DFT results

We ran ωB97M-V//ωB97X-D3(BJ) on the gas-phase dissociative ionization e⁻ + InMe2(dmae) → InMe(dmae)⁺ + CH3 + 2 e⁻ (dmae: 2-dimethylaminoethoxo) (remark: not checked against measurements) and found that its thermodynamic energy threshold E$_{thr}$ at 0 K is 8.27 eV.
When one H substituting for O in amorphous In$_2$O$_3$ (averaged over sites) is calculated with DD-PBE0 (remark: a learned potential made the glass; not checked against measurements), the reaction energy per H for filling the vacancy from H$_2$ gas (negative = favorable), charge state 0 when empty and +1 when filled, Fermi level at the CBM is -0.48 eV and the reaction energy per H for filling the vacancy from H$_2$ gas (negative = favorable), charge state +2 when empty and +1 when filled, Fermi level at the CBM is -0.03 eV.
We ran r2SCAN+rVV10 on ZB ZnO containing 41.7% beryllium (cation basis) (no applied stress, one SQS realization with cell contents Zn$_{28}$Be$_{20}$O$_{48}$) and found that its effective coordination number of zinc is 4.0, its average bond distance of Zn to its bonded neighbors is 1.949 Å, its effective coordination number of beryllium is 4.0, its average bond distance of Be to its bonded neighbors is 1.681 Å, its effective coordination number of oxygen is 3.3 and its average bond distance of O to its bonded neighbors is 1.780 Å.
We ran HSE06 + Boltzmann transport with a constant mean free path on B2 RhSc (#221) (r2SCAN lattice parameters and atomic positions) (remark: the same calculation in r2SCAN missed its lab check) and found that its normal Hall coefficient at 295 K (low field, negative for n-type conduction) is 1.96 ×10⁻¹⁰ m³/C.
We ran r2SCAN+rVV10 on wurtzite AlN co-doped with Be (12.5% of cation sites) and Zr (12.5% of cation sites) (σ = 0, monodomain, single SQS configuration, Al$_{36}$Be$_6$Zr$_6$N$_{48}$) (remark: this method missed its lab check; linear only in small strains) and found that its piezoelectric coefficient d$_{31}$ is -3.2 pm/V and its piezoelectric coefficient d$_{15}$ is -2.1 pm/V.
When a Ge dangling bond (backed by three Ge) near the interface of GeO2 on Ge(001) (1.5 Å into the Ge from interface 2, total charge 0, reaction: Ge• + H2O → Ge-OH + H) is calculated with r²SCAN (remark: one path at one site in one model; the released atom ends up bonded, not free; an end point may not be fully relaxed; more than one step, with one saddle converged; the path dips below its end; only H's modes are counted; not checked against measurements), the vibrational zero-point term in the forward activation barrier for ¹H is -0.188 eV, the zero-point energy correction to the forward activation energy, with deuterium is -0.133 eV, the zero-point correction to the reverse barrier with hydrogen is -0.061 eV, the ZPE correction to the reverse activation energy (D) is -0.043 eV, the ΔZPE of reaction for H is -0.126 eV and the ZPE correction to the reaction energy (D) is -0.089 eV.
We ran r2SCAN+rVV10 on an inhibitor layer of aniline (bound by aniline + OH* → C6H6N* + H2O) on OH-covered Cu$_2$O(100) (5.6 bridging OH per nm²), a model for native Cu oxide (inhibitor coverage 0.7 nm⁻² (molecules), 1.43 nm² cell) and found that its ⟨d(N–Cu)⟩ for bonds to the surface is 1.89 Å, its mean fragment charge (Bader) for the largest adsorbed piece of a molecule is -0.51 e and its change in surface dipole moment per simulation cell from the uninhibited surface (positive when its positive end faces outward) is 0.05 e Å.
When a neutral C atom on N's site in clean InN(0001)-(2×2) surface with In adatoms (slab model with a 1.30 nm² lateral cell) is calculated with HSE06-D3(BJ)//r2SCAN+rVV10 (remark: r2SCAN+rVV10 missed its lab check; the polar slab has an unscreened field), the ΔE$_{seg}$(L6→L2), negative for favourable segregation is -0.62 eV.
When a Cl–Se defect pair (Cl$_\text{i}$–Se$_\text{Si}$) in silicon (Si) (charge +1, Cs symmetry, atom: the defect's Cl, with 1 Si as neighbours) is calculated with r²SCAN, the largest wavenumber from the one-atom partial Hessian (rest of the lattice frozen) is 436 cm⁻¹, the single-atom vibrational frequency along the axis of intermediate stiffness with all other atoms frozen is 103 cm⁻¹ and the Einstein wavenumber along the softest principal axis (all other atoms fixed) is 63 cm⁻¹.
When one Sb atom on free-standing monolayer InSe with one Se vacancy in the upper face (at the transition state for passing through) is calculated with r2SCAN+rVV10, the E$_{def}$ of the sheet is 4.22 eV.
We ran optB88-vdW//r2SCAN+rVV10 on the reaction Mo(MeCp)(CO)2(NO) → O* + C8H7MoNO2* (Mo(MeCp)(CO)2(NO) = dicarbonyl(methylcyclopentadienyl)(nitrosyl)molybdenum) at a full inhibitor layer of acetic acid (bound by AcOH → C2H3O* + O* + ½ H2; 3.9 per nm²) on clean Mo(110) (1.54 nm² of surface per supercell) (remark: not checked against measurements; from a constrained structure, not a true saddle) and found that its TS energy relative to separated reactants is -1.67 eV and its transition-state energy difference between the inhibited and uninhibited surfaces (inhibited − uninhibited, each at its best site) is 4.32 eV.
When an adlayer of atomic Br on Si-terminated tetragonal WSi2(112) (1.24 nm² cell) is calculated with RPBE//rev-vdW-DF2 (remark: not checked against measurements; the surface itself rearranges; may be far too high, as forms that rebuild the surface were set aside), the average formation energy per adsorbate at a coverage of 10.5 nm⁻², relative to gas-phase Br$_2$ is -0.67 eV.
When C interstitial at the (111) coherent twin boundary in iridium (Ir) (#225) is calculated with r²SCAN, the QTAIM charge of C at the energetically most favorable site in the fault is -0.69 e, the nearest-neighbour distance of C at the lowest-energy site in the fault is 2.026 Å, the Bader charge on C in the bulk-like region far from the fault is -0.67 e, the d$_{NN}$(C) far from the fault is 2.033 Å and the relaxation volume far from the fault is 8.2 Å3.
We ran rev-vdW-DF2//r2SCAN+rVV10 on the reaction O-H* + AlMe3 → O-AlMe2* + CH4 (first ligand exchange) on hydroxylated anatase TiO$_2$(001) (4.7 terminal OH nm⁻²) (slab model with a 1.28 nm² lateral cell) (remark: r2SCAN+rVV10 missed its lab check on barriers) and found that its surface reaction barrier from the adsorbed reactant, E$_{act}$ is 0.32 eV and its transition state energy with respect to the isolated reactants is -0.86 eV.
When the gas-phase dissociative ionization e⁻ + BCl(NMe2)2 → BCl(NMe2)⁺ + NMe2 + 2 e⁻ is calculated with r2SCAN-D4//ωB97X-D3(BJ) (remark: not checked against measurements), the thermodynamic energy threshold E$_{thr}$ at 0 K is 10.90 eV.
We ran r²SCAN on interfacial Ni in the Rh(111)/Ti-TiN(111) coincidence interface (Ti-terminated TiN) (Γ = 1/1.00 atoms/nm², 16:13 interface supercell, twisted by 13.9°, TiN lattice strained -0.4% and -0.4%) (remark: not checked against measurements; an idealized interface, with no sites tried inside the TiN; the conductor would break within itself first) and found that its free-surface segregation energy of a solute from a substitutional site in bulk Rh to the Rh fracture surface (negative if bound) is -0.20 eV.